First-principles data

r²SCAN run on orthorhombic CsYZnSe₃ [#63], substitutional bismuth on the selenium site (4-fold site), 1 out of 18 finished: cell parameter a = 4.178 Å, lattice parameter b = 16.36 Å, lattice constant c = 10.97 Å, ⟨dNN⟩ (dopant site, 4-fold coordination) = 2.934 Å, per-atom volume change ΔV/V0 = 2.190 %
r²SCAN+SOC run on monoclinic Hf₂Ti₄In₃ [#12] finished: DOS near EF (about ±0.4 eV) = 0.876 states/eV per atom
PBEsol run on cubic Ba₂ZrPdO₆ [#225], neutral oxygen vacancy defect, vs. pure elements, 40 atoms/cell finished: formation enthalpy = 2.51 eV
LDA run on fluorite-type PtSn2 [Fm-3m], (311) surface, 7.8 Å film finished: calculated band gap = 0.00 eV